DFT results

Li+Sc co-substituted rocksalt ZnO (cation-site fractions: 4.17% Li, 4.17% Sc), stress-free, Zn44Li2Sc2O48 SQS supercell, one configuration; r2SCAN+rVV10; effective coordination number of O: 5.9; mean bond length of O: 2.127 Å
2×1-reconstructed (100) face of germanium with each row consisting of identically oriented SH–Ge–Ge–H dimers, band of the antisymmetric deformation of CH3 bonded to N (12 modes per cell) at the reacting site after the step S-H* + Hf(NMe2)4 → S-Hf(NMe2)3* + HNMe2, computational cell 1.3 nm² in area; GGA-PBEsol (remark: not checked against measurements; the product may have lower forms); infrared intensity (per cell, field normal to the surface): 26 km/mol